Simulation summary

Formula; Case; Theory; Remark; O-Mo separation at the saddle point (bond formed in the reaction) [angstrom]; H-O separation at the saddle point (bond formed in the reaction) [angstrom]; Hydrogen-oxygen distance in the transition-state geometry, for the bond that breaks [angstrom]; Lower bound on the imaginary frequency of the transition state [cm-1]
clean (010)-oriented α-MoO3 slab; ligand transfer O* + Hacac → O-H* + acac*, which hands acac to a top Mo atom (originally bonded to 6 O), in-plane supercell area: 1.29 nm2; r²SCAN+rVV10; the slab may be too thin; 2.02; 1.06; 1.45; 207